monoclinic SbSe₂ (C2/m, #12) by r²SCAN+rVV10 => formation energy -0.2 eV/atom
orthorhombic CoV₂N₃ (Amm2, #38) by DFT (PBEsol) => formation energy -0.8 eV/atom
triclinic Ag₂Fe₂ZrO₅ (P1, #1) by r²SCAN+U => formation energy -1.8 eV/atom
monoclinic TlBiO₄ (P2₁/c, #14) by r2SCAN meta-GGA => formation energy -0.8 eV/atom
hexagonal Zr₂VAl₃ (P6₃/mmc, #194) by r2SCAN meta-GGA => formation energy -0.5 eV/atom
tetragonal Li₂NiRh₅B₂ (P4/mbm, #127) by r2SCAN meta-GGA => formation energy -0.3 eV/atom
Ba2V2Se5 (P-1) by r2SCAN meta-GGA => formation energy -1.6 eV/atom
orthorhombic SrCa₃Pb₂Sn₂Po₆Te₂ (Fmmm, #69) by r²SCAN+rVV10 => formation energy -1.0 eV/atom
Sr3SnO4 (Pca21) by r2SCAN meta-GGA => formation energy -2.6 eV/atom
orthorhombic Sr₂PtHg (Amm2, #38) by r²SCAN+rVV10 => formation energy -0.7 eV/atom
InGaS3 (Cc) by r²SCAN+rVV10 => formation energy -0.8 eV/atom
MnCuZnP2 (Pmmn) by r²SCAN+rVV10 => formation energy -0.2 eV/atom